rhombohedral Mo₂Ta₂O₁₁ in R3̄m was studied in DFT-PBE, where its calculated smallest direct gap equals 2.597 eV.